DFT results

1. β-gallium monotelluride, 2D sheet, 1 layer: r2SCAN meta-GGA E_vac − E_VBM 5.53 eV [experimental value: GaTe (C2/m): ionisation energy 4.95 eV]
2. 2H-carborundum(10-10) (P6_3mc), 5.4 Å film, hydrogen-capped: DFT (PBE) E_vac − E_VBM 5.06 eV